Calculated properties

Calculations on a neutral P vacancy (V_P) (site 3 of 5) in Ga6P5As (space group P3m1) (36-atom cell, μi = μi(pure element)) with DFT (LDA) (remark: doubtful: it includes the strain energy of another functional's geometry) yield a defect formation energy of 3.63 eV.
With HSEsol, we obtain for Ga2InAs3(100) surface (space group Imm2) (slab thickness = 8.1 Å) a calculated energy band gap of 1.62 eV.